First-principles data

* Ba2CuGe3 (Fmmm, #69), neutral Ge vacancy (site 1 of 2), 24-atom cell, chemical potentials of the pure elements: rev-vdW-DF2 formation enthalpy 1.8 eV
* C4OTi5 (R-3m, #166), neutral C vacancy (site 2 of 2), 40-atom cell, chemical potentials of the pure elements: r2SCAN+rVV10 formation enthalpy 1.1 eV
* Al7P2As3Sb2 (R3m), neutral Al interstitial, 56-atom cell, from the pure elements: rMS-RPBEl (remark: doubtful: it includes the strain energy of another functional's geometry) formation enthalpy 2.9 eV
* AuBa2ClO2 (R-3m, #166), neutral Ba vacancy, 42-atom cell, chemical potentials of the pure elements: HSE06 (remark: doubtful: it includes the strain energy of another functional's geometry) formation enthalpy 8.0 eV
* O2PbZr2 (I4/mmm, #139), neutral interstitial B atom, 25-atom cell, chemical potentials of the pure elements: PBEsol formation enthalpy 1.0 eV
* Ba3Ga5 (P63/mmc, #194), neutral Ga vacancy (4-fold site), 32-atom cell, Ga-rich growth conditions: HSE06 (remark: doubtful: it includes the strain energy of another functional's geometry) formation enthalpy 1.7 eV
* Al4Ta2C5 (C2/m), neutral C vacancy (next to 3 Al and 3 Ta), 33-atom cell, from the pure elements: r2SCAN+SOC (remark: doubtful: it includes the strain energy of another functional's geometry) formation enthalpy 1.4 eV
* AuCu7 (Fm-3m), neutral Au vacancy, 32-atom cell, Cu-rich: HSE06 (remark: doubtful: it includes the strain energy of another functional's geometry) formation enthalpy 1.1 eV
* Al2CN2Ti5 (R-3m, #166), neutral N vacancy, 40-atom cell, chemical potentials of the pure elements: PET-OMat-S (machine-learned potential) formation enthalpy 3.6 eV
* O4Rb2Te (I4/mmm, #139), neutral Rb vacancy, 35-atom cell, chemical potentials of the pure elements: r2SCAN+D3(BJ) formation enthalpy 4.9 eV
* ScHfZr2 (P4/mmm), neutral Sc-on-Hf antisite, 32-atom cell, from the pure elements: r2SCAN formation enthalpy -0.2 eV
* YNb2Ru3 (P4/mmm), neutral Ru-on-Nb antisite, 24-atom cell, from the pure elements: MS-B86bl (remark: doubtful: it includes the strain energy of another functional's geometry) formation enthalpy 1.9 eV